Calculations on a (100)-oriented orthorhombic Sn$_2$PbTe$_3$ surface in Immm (thickness t = 9.0 Å) with N12 yield a valence band maximum below the vacuum level of 4.2 eV.
With HSE06, we obtain for Sc3Co2Ga in P4/mmm a density of electronic states g(E) within roughly 0.4 eV on either side of the Fermi level of 0.352 states/eV per atom, a spin polarization near the Fermi level of 25.02 % and a max. atomic spin moment m$_s$ of 1.652 Bohr magnetons.
Calculations on a (010) slab of monoclinic potassium hexafluoroarsenate(V) in C2/m (thickness t = 7.7 Å) with r2SCAN yield a valence band maximum below the vacuum level of 10.1 eV.
With r2SCAN, we obtain for Ni substituting for Mn in Mn3Co8Si5 in Pm-3m (1 in 6) (remark: doubtful: the average over energy may be far from the value at the Fermi level itself, and can even change the other way) a spin polarization near the Fermi level of 68.96 %.
With PBEsol, we obtain for a Sr atom occupying a Ca lattice site (15-fold site) in hexagonal Ni$_{12}$Ca$_2$P$_7$ in P$\bar{6}$ (1 out of 4) a density of electronic states g(E) within roughly 0.4 eV on either side of the Fermi level of 0.551 states/eV per atom.
Calculations on a Sb atom occupying a W lattice site (site 1 of 2) in monoclinic W$_4$TaN$_5$ in Cm (1 out of 12) with HSE06 (remark: doubtful: the cell isn't fully relaxed) yield a density of electronic states g(E) within roughly 0.4 eV on either side of the Fermi level of 0.151 states/eV per atom.
Calculations on monoclinic V$_3$TiC$_2$As$_2$ in Cm with PBEsol yield an atomic volume of 12 Å³ per atom.
Calculations on Co substituting for Ni (site 3 of 5) in FePtNi5 in R3m (20% Co) with rev-vdW-DF2 yield a density of electronic states g(E) within roughly 0.4 eV on either side of the Fermi level of 1.248 states/eV per atom, a spin polarization near the Fermi level of -54.96 %, a total spin magnetic moment of the cell of 7.014 Bohr magnetons and a max. atomic spin moment m$_s$ of 2.527 Bohr magnetons.
With PBEsol, we obtain for Al substituting for Si in Mg2SnSiN4 in I-4 (under -1.5% of biaxial strain in the (001) plane, 1 in 4) a substitution energy of 2.4 eV.
With mBEEF, we obtain for the (100) surface of Sr2Ca2Mg in I4/mmm (8.3 Å film) a work function of 2.7 eV.
Calculations on a Nb atom occupying a Sc lattice site in trigonal Ni$_2$ScP$_2$ in P$\bar{3}$m1 (1 out of 6) with PET-OMat-S (machine-learned potential) yield a substitution energy of 1.3 eV.
With r2SCAN, we obtain for orthorhombic Ga$_4$Pd$_7$CoSc$_2$Mg$_2$ in Immm (pair in the close arrangement) a density of electronic states g(E) within roughly 0.4 eV on either side of the Fermi level of 0.487 states/eV per atom and a binding energy E$_b$ of the defect pair (negative for attraction) of 0.577 eV.
With PET-MAD-S 1.6 (machine-learned potential), we obtain for monoclinic Mo$_5$NbCN$_5$ in Pm a K$_0$ of 253 GPa.
Calculations on a (110)-oriented tetragonal ordered CaSnAs$_{0.5}$P$_{0.5}$ surface in P4mm (thickness t = 5.9 Å) with PBEsol yield a work function of 4.0 eV.
With PBEsol, we obtain for monoclinic Al$_2$Ga$_3$InN$_6$ in C2 (remark: without LO-TO splitting) a highest-frequency Γ mode without LO–TO splitting of 704 cm⁻¹.
Calculations on a neutral O monovacancy (site 4 of 4) in tetragonal V$_5$Cs$_2$O$_{13}$ in I4mm (40-atom supercell, referenced to the pure elements) with r2SCAN yield a formation energy of 5.4 eV.
Calculations on scheelite calcium wolframate with N12-SX yield a calculated maximum bandgap in the neighbourhood of the Fermi energy of 5.890 eV and a calculated HOMO-LUMO energy gap ΔE$_{HL}$ of 5.890 eV.
Calculations on a (001)-oriented orthorhombic MgCa$_2$O$_3$ surface in Immm (thickness t = 4.9 Å) with rigid-ion Morse (force field) yield a surface energy per unit area of 1.5 J m⁻².
With PBEsol+DMFT, we obtain for Rh2Ni2AsP in P4mm a highest long-lived on-site d-electron moment in the paramagnetic (PM) phase of 0.040 Bohr magnetons and a maximum instantaneous local moment of a d shell of 1.193 Bohr magnetons.
With HSE06+D3(BJ), we obtain for a neutral Nb monovacancy in orthorhombic WNb$_2$TaS$_8$ in Imm2 (24-atom supercell, referenced to the pure elements) (remark: doubtful: it includes the strain energy of another functional's geometry) a formation energy of 6.7 eV.
Calculations on Cd3O2S in Cc with MACE-MPA-0+D3(BJ) (machine-learned potential) yield a Hill-averaged shear modulus G$_H$ of 15.40 GPa, a Hill Young's modulus E$_H$ of 43.51 GPa, a polycrystalline Poisson's ratio ν (Hill average) of 0.413, a v$_L$ (polycrystal) of 4.202 km s⁻¹, a transverse elastic wave velocity in the polycrystal of 1.620 km s⁻¹ and a θ$_D$^el of 205.2 K.
Calculations on a (010)-oriented monoclinic ZrScSr$_2$O$_6$ surface in P2$_1$/c (thickness t = 11.6 Å) with r2SCAN yield a surface energy per unit area of 1.2 J m⁻².
Calculations on tetragonal CuCa$_2$Sb in I4/mmm with optB88-vdW yield a Hill-averaged shear modulus G$_H$ of 29.25 GPa, a Hill Young's modulus E$_H$ of 72.19 GPa, an elastic tensor component C$_{11}$ of 82.98 GPa, an elastic tensor component C$_{12}$ of 30.04 GPa, an elastic tensor component C$_{13}$ of 22.67 GPa and an elastic tensor component C$_{33}$ of 90.35 GPa.
Calculations on K substituting for La in T′-La2CuO4 in I4/mmm (1 in 10) with r2SCAN yield a density of electronic states g(E) within roughly 0.4 eV on either side of the Fermi level of 0.668 states/eV per atom.